DFT results

Within ωB97X-D3(BJ), an intermediate formed when RhCl₃ undergoes gas-phase ligand exchange with BBr₃ to yield RhBrCl₂ and BBr₂Cl (2S+1 = 1, both reactant-side and product-side bonds present) is found to have a length of the extra rhodium-bromine bond connecting the two reaction partners of 2.58 angstrom, a Mayer bond order (MBO) of the additional Rh–Br bond linking the reactants of 0.50 and a Hirshfeld charge of the first reactant fragment of -0.11 e.